Simulation summary

DFT-r2SCAN gives the (310) surface of Zr3P (I-4) an electron work function of 3.8 eV.

DFT-r2SCAN gives monoclinic Ni$_{5}$Co$_{3}$(011) surface (P2/m, No. 10) an electron work function of 4.6 eV.

DFT-r2SCAN predicts that orthorhombic Be$_{2}$RuNi$_{2}$Zr(041) surface (Cmmm, No. 65) (non-spin-polarized) has an electron work function of 4.3 eV.

DFT-r2SCAN predicts that monoclinic Ta$_{3}$HfN$_{6}$(10-2) surface (P2$_{1}$/m, No. 11) has an electron work function of 3.6 eV.

DFT-r2SCAN gives cubic RhCoFeMn(110) surface (F-43m, No. 216) an electron work function of 4.6 eV.

DFT-r2SCAN gives orthorhombic Be$_{2}$OsNi$_{2}$Pa(201) surface (Cmmm, No. 65) (non-spin-polarized) an electron work function of 4.1 eV.

DFT (LDA) predicts that the (221) surface of ZrNi3Be2 (Cmmm) (no spin) has an electron work function of 4.5 eV.

DFT-r2SCAN predicts that orthorhombic ReErB$_{4}$(041) surface (Pbam, No. 55) has an electron work function of 4.1 eV.